First-principles data

Zr2Ga (No. 140); MACE-MPA-0 (machine-learned potential); frequency of the lowest Γ-point optical mode (negative values denote imaginary frequencies) 73.51 1/cm
Cd3Se2Te (No. 156), under +1.2% shear between [1-100] and [11-20]; PBEsol; energy difference ΔE with respect to the unstrained lattice 0.183 meV per atom; shearing stress 0.178 GPa
silica (SiO2) (No. 33); optB88-vdW (remark: doubtful); hole effective mass (harmonic mean over directions) 2.342 m_e
Mg6STe5 (Cm); PBE; calculated electronic band gap 1.99 eV
SrGa2Sn (No. 123), under 0.5 GPa pressure; r²SCAN (remark: doubtful); average DOS within approximately ±0.2 eV of the Fermi level 0.494 states/eV per atom; Fermi velocity averaged over the Fermi surface 6.390 10⁵ m/s
ordered WS0.25Se1.75 (No. 8), +3% [100] uniaxial strain, lateral dimensions fixed; LDA; calculated smallest direct gap 1.255 eV
VCrN2 (No. 123); r²SCAN; average DOS within approximately ±0.2 eV of the Fermi level 0.863 states/eV per atom; Fermi velocity averaged over the Fermi surface 2.660 10⁵ m/s; spin polarization around the Fermi energy 56.30 %; largest single-site spin moment (m_max) 2.645 μB
27R-silicon carbide, biaxial ε∥ = -1%, (0001) plane; PBEsol; strain perpendicular to the (0001) plane 0.215 %
SnYSbS4 (I-4m2); PBE (remark: doubtful: it includes the strain energy of another functional's geometry); enthalpy of formation -0.90 eV per atom
ordered In0.5Ga0.5Se (No. 187), biaxial ε∥ = +1.6%, (0001) plane; r2SCAN+D3(BJ); strain perpendicular to the (0001) plane -1.023 %
Ru2N (No. 166), fixed Mo2N cell; LDA; calculated electronic band gap 0.00 eV
ordered Ba0.5Ca0.5Mo0.5W0.5O4 (No. 82); HSE06; calculated electronic band gap 5.27 eV
cubic antiperovskite Mn3InC; WC; calculated electronic band gap 0.00 eV
NiAuSn8 (No. 21); MACE-MPA-0 (machine-learned potential); bulk elastic modulus 54 GPa
ordered Nb0.5Ta0.5Ga3 (No. 12); PET-MAD-S 1.6 (machine-learned potential); enthalpy of formation -0.28 eV per atom
HfMoN2 (Pmm2); r2SCAN+rVV10; average volume per atom 10.8 Å^3/atom